Calculated properties

At the HISS level, a (100)-oriented MgLaRhSi2 surface in I-4m2, #119 (8.2 Å film) (remark: doubtful: it includes the strain energy of another functional's geometry) shows a surface energy γ of 1.48 J/m2.

At the LDA level, a (101)-oriented CaTaGe surface in P4/nmm, #129 (10.8 Å film) shows a calculated band-gap energy of 0.00 eV.

According to BEEF-vdW, Ni substituting for Al in gamma-TiAl in P4/mmm (1 in 16) has an electronic density of states near the Fermi level (within about 0.4 eV) of 0.942 states/eV per atom.

At the HSE06 level, neutral He at an interstitial site in HfAuAl in P31m, #157 (27-atom cell) shows an electronic density of states near the Fermi level (within about 0.4 eV) of 0.260 states/eV per atom.

At the r2SCAN+rVV10 level, Pb substituting for Ga (site 2 of 3) in GaAlO3 in Cm, #8 (1 in 9) shows a net spin magnetisation per cell of 1 Bohr magnetons and a maximum local spin moment of 0.212 Bohr magnetons.

According to r2SCAN, a (100)-oriented Zr8Au surface in I4/mmm, #139 (4.8 Å film) has a surface energy γ of 1.84 J/m2.

At the SevenNet-0 (machine-learned potential) level, HfZrAg2 in P4mm shows an E_f of -0.12 eV/atom.

At the LDA level, Te substituting for Cl in a sheet of HfS2Cl2 (1 in 12) shows an ionisation energy of 5.99 eV.

At the PBEsol level, a (0001)-oriented hcp Ba surface (14.2 Å film) shows a surface energy γ of 0.36 J/m2.

At the LDA level, Ta substituting for Te in TeO3 in R-3c, #167 (1 in 8) (remark: doubtful) shows a net spin magnetisation per cell of 0.247 Bohr magnetons and a maximum local spin moment of 0.008 Bohr magnetons.

According to HSE06+D3, AuAsS in Pca21 has a unit-cell parameter a of 8.043 Å, a b of 5.800 Å, a c of 5.638 Å, a mass per unit volume of 7.676 g cm⁻³, an avg. NN distance rNN of 2.306 Å and a mean separation ⟨d⟩ between sulfur and its 3 closest neighbors of 2.364 Å.

According to r2SCAN, a neutral P vacancy (site 4 of 4) in InAl2P3 in R3, #146 (48-atom cell) has a calculated maximum gap around the Fermi energy of 1.172 eV and a calculated ε(lowest unoccupied) − ε(highest occupied) of 0.000 eV.

According to mBEEF, a sheet of SnSSe in C2/c (2 layers) has an ionisation energy of 6.82 eV.

According to PET-OMat-S+D3(BJ) (machine-learned potential), Sn substituting for P in In3GaPSb3 in P1, #1 (1 in 4) has a substitutional energy of 0.78 eV.

At the HSE06 level, a neutral Au vacancy (next to 10 Au and 2 Cu) in Au5Cu in P-62m (36-atom cell, Cu-rich) (remark: doubtful: it includes the strain energy of another functional's geometry) shows a formation enthalpy of 0.63 eV.

At the HISS level, a (110)-oriented YAg2Al surface in Fm-3m, #225 (9.5 Å film) shows an electronic density of states near the Fermi level (within about 0.2 eV) of 0.428 states/eV per atom.